1. Sr2SeSO6 (P-1, No. 2), SL with (m, n) = (2, 2): DFT (PBEsol) energy of formation -2.12 eV/atom